{"compound": "InGaZnO4 in a low-density amorphous state at 4.75 g/cm³", "system": "Zn atom (neighbours O at 1.89, 2.02 and 2.11 Å; H at 1.75 Å; nearest metal Ga at 2.82 Å; 1.71 Å from the defect) at an O vacancy holding one H (charge 0; as H on metal; the missing O was bonded to 1 In, 1 Ga and 1 Zn; nearest metals Zn at 1.7 Å, Ga at 1.9 Å, In at 2.8 Å, Ga at 3.2 Å and Zn at 3.7 Å)", "method": "r2SCAN", "remark": "a learned potential made the glass; it may ionize in a larger cell; this form is never the stable one in HSE06", "spin-up minus spin-down s-electron count in the atomic PAW sphere [electrons]": 0.016, "p-orbital spin population in the atom's PAW sphere [electrons]": 0.014, "d-orbital spin population in the atom's PAW sphere [electrons]": 0.005}
{"compound": "gallium zinc oxide (amorphous, 2 Ga per 1 Zn)", "system": "Ga atom (neighbours O at 1.86, 1.87, 1.94, 1.95 and 2.21 Å; nearest metal Ga at 2.73 Å; 2.01 Å from the defect) at an O vacancy holding one H (charge 0; as H on metal; the missing O was bonded to 2 Ga and 1 Zn; nearest metals Ga at 1.9 Å, Ga at 2.0 Å, Zn at 2.1 Å, Ga at 2.6 Å and Zn at 3.1 Å)", "method": "HSE06 on r2SCAN geometries", "remark": "a learned potential made the glass; this form is never the stable one in HSE06", "spin-up minus spin-down s-electron count in the atomic PAW sphere [electrons]": 0.005, "p-orbital spin population in the atom's PAW sphere [electrons]": 0.004, "d-orbital spin population in the atom's PAW sphere [electrons]": 0.001}
{"compound": "amorphous multicomponent oxide with In, Ga and Zn cations in a mole ratio of 1:4:1", "system": "O atom (neighbours Ga at 1.82 Å (which has 3 O), Ga at 1.99 Å (5 O), In at 2.18 Å (5 O); 5.64 Å from the defect) at an O vacancy holding one H (charge 0; as H on metal; the missing O was bonded to 1 In, 1 Ga and 2 Zn; nearest metals Zn at 1.7 Å, Zn at 1.9 Å, Ga at 2.2 Å, In at 2.4 Å and Ga at 3.5 Å)", "method": "LAK on r2SCAN geometries", "remark": "a learned potential made the glass; this form is never the stable one in HSE06", "spin-up minus spin-down s-electron count in the atomic PAW sphere [electrons]": 0.006, "p-orbital spin population in the atom's PAW sphere [electrons]": 0.086}
{"compound": "amorphous multicomponent oxide with In, Ga and Zn cations in a mole ratio of 1:1:4", "system": "Zn atom (neighbours O at 1.95, 1.97, 2.10, 2.11 and 2.48 Å; nearest metal Zn at 2.85 Å; 4.31 Å from the defect) at interstitial H (charge 0; as H on metal; nearest metals Zn at 1.7 Å, In at 2.0 Å, Zn at 2.7 Å, In at 2.8 Å and Zn at 3.2 Å)", "method": "HSE06 on r2SCAN geometries", "remark": "a learned potential made the glass; the structure isn't a minimum in HSE06; this form is never the stable one in HSE06", "spin-up minus spin-down s-electron count in the atomic PAW sphere [electrons]": -0.003, "p-orbital spin population in the atom's PAW sphere [electrons]": -0.001, "d-orbital spin population in the atom's PAW sphere [electrons]": 0.009}
{"compound": "amorphous Ga2O3 (a-Ga2O3)", "system": "O atom (neighbours Ga at 1.88 Å (which has 5 O), Ga at 1.91 Å (3 O), Ga at 2.02 Å (5 O); 2.14 Å from the defect) at an O vacancy (charge +1; the missing O was bonded to 3 Ga; nearest metals Ga at 1.7 Å, Ga at 2.1 Å, Ga at 2.4 Å, Ga at 2.6 Å and Ga at 3.3 Å)", "method": "HSE06 on r2SCAN geometries", "remark": "a learned potential made the glass; this form is never the stable one in HSE06", "spin-up minus spin-down s-electron count in the atomic PAW sphere [electrons]": 0.006, "p-orbital spin population in the atom's PAW sphere [electrons]": 0.062}
{"compound": "amorphous multicomponent oxide with In, Ga and Zn cations in a mole ratio of 3:1:2", "system": "Zn atom (neighbours O at 1.92, 1.97, 2.00 and 2.05 Å; H at 1.73 Å; nearest metal In at 2.93 Å; 1.73 Å from the defect) at interstitial H (charge 0; as H on metal; nearest metals Zn at 1.7 Å, In at 1.9 Å, In at 2.8 Å, Zn at 2.9 Å and Zn at 3.0 Å)", "method": "r2SCAN", "remark": "a learned potential made the glass; the structure isn't a minimum in HSE06; this form is never the stable one in HSE06", "spin-up minus spin-down s-electron count in the atomic PAW sphere [electrons]": -0.012, "p-orbital spin population in the atom's PAW sphere [electrons]": -0.009, "d-orbital spin population in the atom's PAW sphere [electrons]": 0.086}
{"compound": "amorphous Ga-Zn oxide (Ga:Zn = 1:5)", "system": "Zn atom (neighbours O at 1.91 and 1.91 Å; nearest metal Zn at 2.61 Å; 2.23 Å from the defect) with the most spin in its sphere at an O vacancy holding one H (charge 0; as H on metal; the missing O was bonded to 4 Zn; nearest metals Zn at 1.7 Å, Zn at 2.1 Å, Zn at 2.2 Å, Zn at 2.7 Å and Ga at 3.2 Å)", "method": "r2SCAN", "remark": "a learned potential made the glass; it may ionize in a larger cell; this form is never the stable one in HSE06", "spin-up minus spin-down s-electron count in the atomic PAW sphere [electrons]": 0.107, "p-orbital spin population in the atom's PAW sphere [electrons]": 0.051, "d-orbital spin population in the atom's PAW sphere [electrons]": 0.001}
{"compound": "amorphous Ga-Zn oxide (Ga:Zn = 1:1)", "system": "O atom (neighbours Ga at 1.92 Å (which has 4 O), Ga at 1.95 Å (4 O), Zn at 2.03 Å (4 O), Zn at 2.10 Å (4 O); 3.13 Å from the defect) at an O vacancy (charge +1; the missing O was bonded to 2 Ga and 1 Zn; nearest metals Ga at 1.8 Å, Zn at 2.0 Å, Ga at 2.7 Å, Ga at 3.5 Å and Ga at 3.6 Å)", "method": "LAK on r2SCAN geometries", "remark": "a learned potential made the glass; this form is never the stable one in HSE06", "spin-up minus spin-down s-electron count in the atomic PAW sphere [electrons]": 0.003, "p-orbital spin population in the atom's PAW sphere [electrons]": 0.048}
{"compound": "amorphous multicomponent oxide with In, Ga and Zn cations in a mole ratio of 1:3:2", "system": "In atom (neighbours O at 2.13, 2.17, 2.28, 2.29 and 2.30 Å; nearest metal Ga at 3.08 Å; 1.85 Å from the defect) with the most spin in its sphere at an O vacancy (charge +1; the missing O was bonded to 2 In and 2 Zn; nearest metals In at 1.9 Å, In at 2.3 Å, Zn at 2.3 Å, Zn at 2.4 Å and Zn at 3.4 Å)", "method": "r2SCAN", "remark": "a learned potential made the glass; this form is never the stable one in HSE06", "spin-up minus spin-down s-electron count in the atomic PAW sphere [electrons]": 0.119, "p-orbital spin population in the atom's PAW sphere [electrons]": 0.059, "d-orbital spin population in the atom's PAW sphere [electrons]": 0.002}
{"compound": "amorphous In-Ga-Zn oxide (In:Ga:Zn = 1:2:1)", "system": "In atom (neighbours O at 2.07, 2.11, 2.13, 2.16 and 2.20 Å; nearest metal Zn at 2.97 Å; 4.69 Å from the defect) at an O vacancy (charge +1; the missing O was bonded to 2 Ga and 1 Zn; nearest metals Zn at 1.8 Å, Ga at 1.8 Å, Ga at 2.9 Å, Ga at 3.2 Å and Ga at 3.2 Å)", "method": "HSE06 on r2SCAN geometries", "remark": "a learned potential made the glass; this form is never the stable one in HSE06", "spin-up minus spin-down s-electron count in the atomic PAW sphere [electrons]": 0.002, "p-orbital spin population in the atom's PAW sphere [electrons]": 0.002, "d-orbital spin population in the atom's PAW sphere [electrons]": 0.001}
{"compound": "amorphous multicomponent oxide with In, Ga and Zn cations in a mole ratio of 2:1:1", "system": "In atom (neighbours O at 2.10, 2.24, 2.26, 2.27, 2.31 and 2.35 Å; nearest metal Ga at 3.10 Å; 4.53 Å from the defect) at an O vacancy (charge +1; the missing O was bonded to 2 In and 1 Ga; nearest metals In at 2.0 Å, In at 2.1 Å, Ga at 2.8 Å, Zn at 3.7 Å and Ga at 3.8 Å)", "method": "r2SCAN", "remark": "a learned potential made the glass; this form is never the stable one in HSE06", "spin-up minus spin-down s-electron count in the atomic PAW sphere [electrons]": 0.001, "p-orbital spin population in the atom's PAW sphere [electrons]": 0.000, "d-orbital spin population in the atom's PAW sphere [electrons]": 0.000}
{"compound": "indium gallium oxide (amorphous, 1 In per 5 Ga)", "system": "O atom (neighbours Ga at 1.82 Å (which has 3 O), Ga at 2.04 Å (5 O), In at 2.14 Å (5 O); 3.03 Å from the defect) at an O vacancy (charge +1; the missing O was bonded to 3 Ga; nearest metals Ga at 1.8 Å, Ga at 2.2 Å, Ga at 2.4 Å, Ga at 3.4 Å and Ga at 3.5 Å)", "method": "LAK on r2SCAN geometries", "remark": "a learned potential made the glass; this form is never the stable one in HSE06", "spin-up minus spin-down s-electron count in the atomic PAW sphere [electrons]": 0.004, "p-orbital spin population in the atom's PAW sphere [electrons]": 0.062}